Simulation summary

Task: estimate the LAK on r²SCAN geometries result for a Ga atom (bonded to 4 O at 1.81 to 1.89 Å) in amorphous Ga-Zn oxide (Ga:Zn = 1:1) (defect-free, quenched sample 8) (remark: such values missed their lab check; a learned potential made the glass).
Answer: NQCC C_Q for Ga-71 15.2 MHz

Task: estimate the LAK on r²SCAN geometries result for a Ga atom (bonded to 4 O; 3.03 Å from the defect) at interstitial H (charge -1; as H on metal; nearest metals Ga at 1.6 Å, In at 2.3 Å, Ga at 3.0 Å, In at 3.1 Å and Ga at 3.2 Å) in indium gallium oxide (amorphous, 1 In per 5 Ga) (remark: such values missed their lab check; a learned potential made the glass; usually not the lowest form at this charge).
Answer: NQCC C_Q for Ga-71 -10.4 MHz

Q: What does HSE06 on r²SCAN geometries give for a Ga atom (bonded to 4 O; 3.83 Å from the defect) at interstitial H (charge +1; as a hydroxyl; nearest metals Ga at 2.3 Å, Ga at 2.4 Å, Ga at 2.6 Å, Zn at 2.6 Å and Ga at 3.1 Å) in gallium zinc oxide (amorphous, 5 Ga per 1 Zn) (remark: such values missed their lab check; a learned potential made the glass)?
A: The NQCC C_Q for Ga-71 is -11.1 MHz.

Q: What does LAK on r²SCAN geometries give for a Ga atom (bonded to 4 O; 2.65 Å from the defect) at an O vacancy (charge +2; the missing O was bonded to 1 In, 2 Ga and 1 Zn; nearest metals In at 2.3 Å, Zn at 2.4 Å, Ga at 2.6 Å, Ga at 2.7 Å and Ga at 3.1 Å) in In-Ga-Zn oxide (amorphous, 3:2:1 metal atomic ratio) (remark: such values missed their lab check; a learned potential made the glass)?
A: The NQCC C_Q for Ga-71 is -21.4 MHz.

Task: estimate the LAK on r²SCAN geometries result for a Ga atom (bonded to 4 O and 1 H; to 5 O without the defect; 1.77 Å from the defect) at an O vacancy holding two H (charge 0; as two H on metals; the missing O was bonded to 1 In, 1 Ga and 1 Zn; nearest metals Zn at 2.1 Å, Ga at 2.2 Å, In at 2.6 Å, Ga at 2.8 Å and Zn at 3.1 Å) in In-Ga-Zn oxide (amorphous, 1:4:1 metal atomic ratio) (remark: such values missed their lab check; a learned potential made the glass).
Answer: NQCC C_Q for Ga-71 11.2 MHz

Q: What does r²SCAN give for a Ga atom (bonded to 4 O; 3.86 Å from the defect) at interstitial H (charge -1; as a hydroxyl; nearest metals Ga at 2.5 Å, Ga at 2.5 Å, Ga at 2.7 Å, Ga at 2.9 Å and Ga at 3.1 Å) in amorphous Ga2O3 (remark: such values missed their lab check; a learned potential made the glass; metals trap two of the electrons; the sign means little, as η is near 1)?
A: The NQCC C_Q for Ga-71 is -15.7 MHz and the electric field gradient asymmetry parameter is 0.99.

Task: estimate the LAK on r²SCAN geometries result for a Ga atom (bonded to 4 O; 2.44 Å from the defect) at an O vacancy (charge +2; the missing O was bonded to 2 In and 1 Ga; nearest metals In at 2.0 Å, In at 2.1 Å, Ga at 2.4 Å, In at 2.9 Å and Ga at 3.4 Å) in amorphous In-Ga oxide (In:Ga = 2:1) (remark: such values missed their lab check; a learned potential made the glass; includes a lasting rearrangement of the glass).
Answer: NQCC C_Q for Ga-71 17.4 MHz

Q: What does HSE06 on r²SCAN geometries give for a Ga atom (with a share of the trapped electrons; neighbours O at 1.86, 1.87 and 1.93 Å; nearest metal Ga at 2.47 Å; 1.64 Å from the defect) at an O vacancy holding one H (charge -1; as H on metal; the missing O was bonded to 1 In, 2 Ga and 1 Zn; nearest metals Ga at 1.6 Å, Ga at 1.8 Å, Zn at 2.5 Å, In at 2.8 Å and Ga at 3.3 Å) in In-Ga-Zn oxide (amorphous, 2:3:1 metal atomic ratio) (remark: such values missed their lab check; a learned potential made the glass; metals trap two of the electrons, and in HSE06 such forms are almost never as stable as charge +1)?
A: The NQCC C_Q for Ga-71 is 28.8 MHz and the electric field gradient asymmetry parameter is 0.18.

Q: What does r²SCAN with semicore states give for a Ga atom (bonded to 4 O at 1.83 to 1.88 Å) (the lower in coupling of 2 such) in gallium zinc oxide (amorphous, 2 Ga per 1 Zn) (quenched sample no. 8, free of defects) (remark: such values missed their lab check; a learned potential made the glass)?
A: The NQCC C_Q for Ga-71 is 10.8 MHz.

Task: estimate the LAK on r²SCAN geometries result for a Ga atom (bonded to 4 O; 3.70 Å from the defect) at an O vacancy holding two H (charge +2; as one H on metal and a hydroxyl; the missing O was bonded to 3 Ga; nearest metals Ga at 1.9 Å, Ga at 2.0 Å, Ga at 2.4 Å, In at 3.3 Å and Ga at 3.3 Å) in amorphous In-Ga oxide (In:Ga = 1:1) (remark: such values missed their lab check; a learned potential made the glass).
Answer: NQCC C_Q for Ga-71 18.9 MHz

Task: estimate the LAK on r²SCAN geometries result for a Ga atom (bonded to 5 O at 1.89 to 2.05 Å) in indium gallium oxide (amorphous, 1 In per 2 Ga) (quenched sample no. 7, free of defects) (remark: such values missed their lab check; a learned potential made the glass).
Answer: NQCC C_Q for Ga-71 11.3 MHz